Computed values

With r2SCAN on r2SCAN+rVV10 geometries, we obtain for a surface Ge atom (bonded to 3 Ge, and to Si of the adsorbate; 0.5 Å below the adsorbate-free surface's top heavy atom) beside reacted SiCl4 (split into Cl3Si (on Ge) and Cl (on Ge)) on bare Ge(100), with buckled dimers (p(2×2)) (coverage 0.78 per nm²) (remark: other products may be lower) a Q_Bader of Ge (ground state) of -0.06 e and a Bader charge on core-ionised Ge, counting the hole's positive charge of -0.56 e. Calculations on the BH/Ir(211) adsorption system with optB88-vdW//rev-vdW-DF2 (remark: the same calculation in rev-vdW-DF2 missed its lab check) yield a formation energy ΔEf with respect to gaseous BH3 and H2 of -2.33 eV. With PBE0-D3(BJ)//ωB97X-D3(BJ), we obtain for the gas-phase dissociation ZnH(OMe) → Zn(OMe) + H (remark: not checked against measurements) a bond dissociation energy at 0 K of 3.29 eV. With HSE06 on r2SCAN geometries, we obtain for a Ga atom (bonded to 4 O; 3.39 Å from the defect) at an O vacancy holding one H (charge -1; as H on metal; the missing O was bonded to 2 In and 2 Zn; nearest metals Zn at 1.6 Å, Zn at 2.2 Å, In at 2.3 Å, In at 2.6 Å and Zn at 3.1 Å) in InGaZnO4 (amorphous) (remark: such values missed their lab check; a learned potential made the glass; it may ionize in a larger cell; metals trap two of the electrons, and in HSE06 such forms are almost never as stable as charge +1; includes a lasting rearrangement of the glass; the sign means little, as η is near 1) a C_Q(⁷¹Ga) of -7.5 MHz. With rev-vdW-DF2, we obtain for CH3N adsorbed on Al-terminated Al3Ti(110) (remark: this method missed its lab check) a formation energy relative to CH4(g), NH3(g) and H2(g) of -0.14 eV. With rev-vdW-DF2, we obtain for the CH3F/Mo(111) adsorption system (remark: this method missed its lab check) an adsorption energy, with more negative values meaning stronger binding of -0.40 eV and a formation energy relative to CH4(g), HF(g) and H2(g) of 0.71 eV. With ωB97M-V/SMD//B3LYP-D4, we obtain for aqueous [AlF2(H2O)3-OH2]⁺ (pre-attack state, target bond denoted by the dash) an Al(central)–O(leaving) Wiberg index of 0.33, an intrinsic atomic orbital (IAO) charge on the Al center of 1.57 e, a leaving-oxygen IAO charge of -0.69 e, a highest occupied molecular orbital (HOMO) energy of -12.397 eV and a LUMO eigenvalue (state may have diffuse character) of 0.394 eV. With ωB97M-V with measured sublimation enthalpies and rev-vdW-DF2's formation energy of the solid, we obtain for the reaction 3 RhCp(CO)2(g) + 2 Si2H6(g) → Rh3Si4(s) + 3 CpH(g) + 6 CO(g) + 9/2 H2(g) (remark: this method missed its lab check) a heat of reaction at 298 K (ΔH) of -5.06 eV.